DFT results

Calculations on the reaction HCOOH* → COOH* + H* on Ru(0001) precovered with 1.3 (EtCp) per nm² (1.59 nm² cell) with harmonic transition-state theory on r2SCAN+rVV10//rev-vdW-DF2 (remark: the same calculation in rev-vdW-DF2 missed its lab check on clean surfaces' barriers; any barrier to entering the layer is left out) yield a log10 of the reactive sticking probability at 300 °C, assuming no blocking by the layer of 0.0. Calculations on an isolated pair of neutral Al and Co atoms (lowest electronic state found, relative to the separate atoms) with scalar-relativistic r2SCAN (remark: not checked against measurements) yield an interatomic potential at 0.15 Å of 11780.4 eV, an interatomic potential at 0.2 Å of 6741.6 eV, an interatomic potential at 0.25 Å of 4305.4 eV, an interatomic potential at 0.3 Å of 2826.3 eV, an interatomic potential at 0.35 Å of 1901.9 eV and an interatomic potential at 0.4 Å of 1323.9 eV. Calculations on zirconium disilicide (space group Cmcm) (exactly stoichiometric) with r2SCAN + transition-state theory with r2SCAN vibrations (remark: this method missed its lab check on diffusion in compounds; a lower path may exist) yield a local Arrhenius slope at 300 °C, as an activation energy, of the net-transport (not tracer) diffusivity of Zr in the a direction of 4.74 eV, a log10 of the mass-transport (non-tracer) diffusion coefficient of Zr along the a axis in cm²/s at 100 °C of -63.5, a log10 of the mass-transport (non-tracer) diffusion coefficient of Zr along the a axis in cm²/s at 300 °C of -41.2, a log10 of the mass-transport (non-tracer) diffusion coefficient of Zr along the a axis in cm²/s at 400 °C of -35.0, an a-axis diffusion prefactor D_0 for net transport of zirconium, not tracer of 3 cm²/s and an activation volume for net-transport (non-tracer) diffusion of Zr along the a axis of 1.51 atomic volumes. With ωB97M-V/SMD//B3LYP-D4, we obtain for the first transition state in the aqueous oxidation of the Si-Si bond of Si(AsH2)(SiH3)(OH)-SiH3 (a cluster model of silicon with arsenic) by HO2⁻ (3 further explicit waters, etchant at 1 mol/L, multistep oxidation; at this point: Si-O forms) a Wiberg bond order (WBO) of the silicon–silicon bond to the leaving group of 0.95, a charge of the central Si in Knizia's intrinsic atomic orbital scheme of 0.69 e, a partial charge on the leaving silicon from intrinsic atomic orbital analysis of 0.36 e and a Wiberg bond index of the forming Si–O bond of 0.15. Calculations on the reaction Si2H6(g) + H* → Si2H5* + H2(g) (exchange with a surface group; the molecule's Si atom gives one of its own H atoms to the leaving group, and takes the surface's) at a surface Ge atom next to Ge on H-passivated Si(001)-(2×1) (surface cell area 2.36 nm²) with transition-state theory on r2SCAN+rVV10 (remark: not checked against measurements) yield a log10 of the surface reaction rate constant in s⁻¹, starting from the adsorbed state, at 800 °C of 4.0. With r2SCAN on r2SCAN+rVV10 geometries, we obtain for a surface W atom (bonded to 10 W, and to S of the adsorbate; level with the adsorbate-free surface's top heavy atom; one of 2 alike) beside reacted MeSH (split into CH3S (on W) and H (on W)) on pristine W(110) (0.88 nm⁻² coverage) (remark: other products may be lower) a ground-state partial charge on W from Bader analysis of 0.14 e and a Bader charge on W in the core-hole state, including the charge of the hole of -0.43 e. Calculations on an In atom (neighbours O at 2.11, 2.13, 2.14 and 2.22 Å; nearest metal Ga at 3.14 Å; 1.69 Å from the defect) with the most spin in its sphere at an O vacancy holding one H (charge 0; as H on metal; the missing O was bonded to 1 In, 1 Ga and 2 Zn; nearest metals In at 1.7 Å, In at 2.2 Å, In at 2.3 Å, Zn at 2.9 Å and Ga at 3.4 Å) in amorphous InGaZnO_x (In/Ga/Zn molar ratio 4/2/3) with r2SCAN (remark: a learned potential made the glass; this form is never the stable one in HSE06) yield a s-projected atomic spin population (PAW sphere) of 0.074 electrons, a p spin population ρ_p inside the atom's PAW sphere of 0.075 electrons and a d-projected spin population within the atomic PAW sphere of 0.009 electrons. Calculations on P21/c ZrO2 co-doped with 3.12% Al on the cation sublattice and 1.56% F on the anion sublattice (fully relaxed, single Zr31AlO63F SQS) with r2SCAN+rVV10 yield a mean Born effective charge on Al atoms of 3.43 e, a mean Born effective charge on Zr atoms of 5.27 e, a mean Born effective charge on O atoms of -2.63 e and a mean Born effective charge on F atoms of -1.50 e. With LAK on r2SCAN geometries, we obtain for an O atom (bonded to 2 In and 2 Zn; 2.34 Å from the defect) at interstitial H (charge -1; as H on metal; nearest metals In at 1.8 Å, Zn at 1.9 Å, In at 2.3 Å, Ga at 2.5 Å and Zn at 3.4 Å) in amorphous InGaZnO_x (In/Ga/Zn molar ratio 5/1/3) (remark: such values missed their lab check; a learned potential made the glass; usually not the lowest form at this charge) a nuclear quadrupole coupling constant C_Q of ¹⁷O of 2.52 MHz. Calculations on one impact of a neutral 25 eV F atom on bare Mo(110) (incident along the normal, on a line that passes 0.87 Å from Mo at the top and 0.84 Å from Mo 2.1 Å below the top, slab at 0 K, at the moment of the greatest force on the projectile) with r2SCAN molecular dynamics (remark: one trajectory, not a mean) yield a force acting on the projectile of 71.4 eV/Å, a projectile distance to the closest molybdenum atom of 1.29 angstrom, a projectile depth below the topmost host atom (negative if above) of -0.86 angstrom and a kinetic energy (KE) of the impinging particle of 13.06 eV. With r2SCAN, we obtain for an additional N atom in a-Ti37Al27C36 (in one cell, at the highest saddle of the easiest endless path, with nearby atoms Al 1.81, Al 1.89, Ti 1.89 Å away) (remark: a learned potential made the glass) an imaginary vibrational frequency of N in the fixed host (lowest of three modes) of 130 cm⁻¹, a N vibrational frequency (host atoms fixed, middle of three modes) of 467 cm⁻¹ and a highest of the three normal-mode frequencies of nitrogen in a rigid host of 758 cm⁻¹. Calculations on Cl on O's site in amorphous InGaZnO4 (at an O site originally bonded to Zn at 1.96 Å, In at 2.03 Å, In at 2.08 Å, Fermi level at the conduction band minimum, against ½Cl2 and ½O2) with DD-PBE0 (remark: a learned potential made the glass; not checked against measurements; one site in one model) yield an E_f (q = +1) of 1.78 eV.